Computed values

HSE06 predicts that a Si atom (bonded to 3 O at 1.65 to 1.67 Å and 1 Si at 2.44 Å; 1.3 Å from the defect's centre; 5.7 Å into the amorphous SiO2 from the interface) at an O vacancy (charge 0; 5.5 Å into the amorphous SiO2 from the interface) in a stack of GaN(1-100) with an overlayer of SiO2 (remark: one small model of the interface) has an IAO partial charge on Si in the ground state of 1.41 e.
HSE06 gives a Si atom (bonded to 2 O at 1.64 Å, 1 C at 2.01 Å and 1 Si at 2.48 Å; 1.6 Å from the defect's centre; 1.3 Å into the amorphous SiO2 from the interface) at an O vacancy (charge 0; 1.7 Å into the amorphous SiO2 from the interface) in a stack of SiO2-covered 4H-SiC(11-20) (remark: one small model of the interface) an IAO partial charge on Si in the ground state of 1.24 e.
HSE06 predicts that a Si atom (bonded to 1 H at 1.49 Å, 1 O at 1.68 Å, 1 Si at 2.34 Å and 1 Ge at 2.42 Å; bonded to the added H; 0.3 Å into the Si0.75Ge0.25 from the Si0.75Ge0.25/SiO2 interface at the channel's upper face) at an O vacancy with added H and OH (charge 0; 0.2 Å into the amorphous SiO2 from the Si0.75Ge0.25/SiO2 interface at the channel's upper face) in a stack of HfO2/SiO2 on (001) Si0.75Ge0.25 coherently strained to silicon (remark: one small model of the interface; the alloy is an ordered stand-in) has an IAO partial charge on Si in the ground state of 0.76 e.